Formula  Space group  System  Method  Remark  Activation barrier Ea for dissociative adsorption of H2(g) calculated with the r2SCAN functional [eV]
Sn3Zr5N  P63/mcm, hexagonal  (10-10) slab  the study of a molecule's splitting in DFT (r2SCAN, on a path from the gas that only a learned potential relaxed)  on (10−10)  0